Simulation summary

We ran rev-vdW-DF2 on the band of the Si-O stretch of O bonded to Ge and Si (mixed with the bend of OH bonded to Ge; Ge-O stretch of O bonded to Ge and Si; 2 modes per cell) at the reacting site before the step Ge-O-H* + HfCl4 → Ge-O-HfCl3* + HCl (earlier: GeCl4 binds at O-H and loses Cl as HCl, then H2O replaces the grafted group's Cl with OH, releasing HCl (three times)) on α-cristobalite SiO2(101) with 4.9 single silanols per nm² (1.6 nm² cell) (remark: not checked against measurements) and found that its infrared intensity I_⊥ (per cell, field perpendicular to the surface plane) is 360 km/mol.
We ran PBEsol on the band of the Ge-Si stretch of SiH2 bonded to Cl and Ge (one mode per cell) at the reacting site after the step SiH2Cl2(g) → SiH2Cl* + Cl* (at two bonded surface atoms (bare Ge and bare Ge)) on otherwise H-saturated Si(110) surface (supercell cross-section 1.3 nm²) (remark: not checked against measurements; the product may have lower forms; less sure, as it couples to atoms that were held) and found that its infrared intensity I_⊥ (per cell, field perpendicular to the surface plane) is 0.0 km/mol.